Calculated properties

Q: What does r²SCAN give for Ni5GaP (P4/mmm)?
A: The electronic density of states near the Fermi level (within about 0.2 eV) is 0.168 states/eV per atom, the arithmetic mean of the Voigt and Reuss shear moduli is 99.85 GPa, the Young's modulus (Voigt–Reuss–Hill average) is 258.1 GPa, the elastic stiffness c11 is 314.9 GPa, the elastic stiffness c12 is 158.8 GPa and the elastic stiffness c13 is 149.8 GPa.

Q: What does GGA-PBEsol give for monoclinic Sr2Ni2As2N (C2/m) ([001] axis strained by +2%, remaining dimensions unchanged)?
A: The electronic density of states near the Fermi level (within about 0.2 eV) is 0.611 states/eV per atom, the energy difference ΔE with respect to the unstrained lattice is 2.822 meV atom⁻¹ and the axial stress under uniaxial loading (tensile positive) is 2.349 GPa.

Q: What does GGA-PBEsol give for Ti4InN2S (P-6m2) (+2.4% biaxial strain in the (11-20) plane, other dimensions held)?
A: The electronic density of states near the Fermi level (within about 0.2 eV) is 0.546 states/eV per atom, the energy difference ΔE with respect to the unstrained lattice is 17.90 meV atom⁻¹ and the mean in-plane normal stress in the tension-positive convention is 8.644 GPa.

Task: estimate the SOGGA result for tetragonal Mn2PtIn3 (P4/mmm).
Answer: electronic density of states near the Fermi level (within about 0.2 eV) 0.590 states/eV per atom, spin polarization around the Fermi energy -3.54 % and largest local spin magnetic moment μ_spin 2.863 μB

Q: What does GGA-PBEsol give for tetragonal WNi4Pd2Zn (P-4m2)?
A: The electronic density of states near the Fermi level (within about 0.2 eV) is 0.298 states/eV per atom.

Task: estimate the LDA (VWN) result for cubic Hf4BP3 (Pm-3m).
Answer: electronic density of states near the Fermi level (within about 0.2 eV) 0.369 states/eV per atom

Q: What does r2SCAN+D3(BJ) give for tetragonal Sr2AgAuBi2 (P-4m2)?
A: The electronic density of states near the Fermi level (within about 0.2 eV) is 0.057 states/eV per atom.

Task: estimate the GGA-PBEsol result for monoclinic CoPtPdNi (P2/m).
Answer: electronic density of states near the Fermi level (within about 0.2 eV) 1.326 states/eV per atom, mean Fermi velocity ⟨v_F⟩ 2.686 10⁵ m/s, spin polarization around the Fermi energy -70.79 % and largest local spin magnetic moment μ_spin 1.941 μB

Task: estimate the GGA-PBEsol result for Mn3Si (Pm-3n).
Answer: electronic density of states near the Fermi level (within about 0.2 eV) 1.392 states/eV per atom, spin polarization around the Fermi energy 36.07 % and largest local spin magnetic moment μ_spin 0.540 μB
Measurements on Mn3Si (DO3, Fm-3m) find an ordered moment of 1.72 μB (for Mn, B site).

Task: estimate the HSE result for A15 V3Au (uniaxially strained by -1% along [001]).
Answer: electronic density of states near the Fermi level (within about 0.2 eV) 0.590 states/eV per atom

Q: What does HLE17 give for trigonal TiMo2S4Te2 (P3m1)?
A: The electronic density of states near the Fermi level (within about 0.2 eV) is 0.493 states/eV per atom.

Q: What does HSE12s give for trigonal Mg6Ni2Ag (P-3m1) (using the Mg6Ir2Ag cell parameters)?
A: The electronic density of states near the Fermi level (within about 0.2 eV) is 0.351 states/eV per atom.